{"formula": "Co3Ru7", "sg": "C2/m", "xc": "r2SCAN meta-GGA", "computed band gap [eV]": 0.00}
{"formula": "Cu2ZrS3", "sg": "Cc", "xc": "DFT (PBEsol)", "computed band gap [eV]": 0.74}